DFT results

formula, space group, case, method, work function Φ [eV]
Ni₃Ge, I4/mmm, "(100) face, 9.0 Å film", HISS, 4.78
Ag3CuAl2, -, "(110) film, about 9 Å thick (on the ordered crystal's own axes), with Ir for the outermost Ag", r2SCAN meta-GGA, 4.65